First-principles data

Within r²SCAN+rVV10, rhombohedral NiO2 in R-3m (C2/m before relaxation) (remark: doubtful: it includes the strain energy of another functional's geometry) is found to have a structural energy difference relative to the I4/m form of -44.95 meV per atom.